Calculated properties

SrMo2Tc2O8 (strontium molybdenum technetium oxide) in P1, nonmagnetic calculation
functional: r2SCAN
formation energy: -2.08 eV/atom

Mo3B in Cmcm
functional: r2SCAN
formation energy: -0.24 eV/atom

LiCdZnInTe4 in I-4
functional: HSE06
formation energy: -0.69 eV/atom

MoPdAg2 intermetallic in P21/m
functional: r2SCAN
formation energy: -0.03 eV/atom

CoS (cobalt sulfide) in P1, nonmagnetic calculation
functional: r2SCAN+rVV10
formation energy: -0.41 eV/atom
measured: CoS (P63/mmc): formation enthalpy -82.8 kJ/mol

TeS2 in P2
functional: r2SCAN+rVV10
formation energy: 0.07 eV/atom

Zn2ZrGeN4 in P21/c
functional: r2SCAN
formation energy: -0.60 eV/atom

MnTe in F-43m
functional: r2SCAN
formation energy: -0.59 eV/atom
measured: MnTe (NiAs type, P63/mmc): formation enthalpy -111.3 kJ/mol